At the PET-OMat-S (machine-learned potential) level, monoclinic GeHfIn2O7 (space group Cm, No. 8) (remark: without LO-TO splitting) shows a top zone-centre optical mode of 918 1/cm.

According to PET-OMat-S (machine-learned potential), hexagonal CdPb4S5 (space group P-6m2, No. 187) (remark: without LO-TO splitting) has a top zone-centre optical mode of 263 1/cm.

According to PBEsol, cubic AuLi3 (space group Fm-3m, No. 225) (remark: without LO-TO splitting) has a top zone-centre optical mode of 378 1/cm.

At the SevenNet-l3i5 (machine-learned potential) level, inverse perovskite AlNTi3 (+3% uniaxial strain along [110]) (remark: without LO-TO splitting) shows a top zone-centre optical mode of 514 1/cm.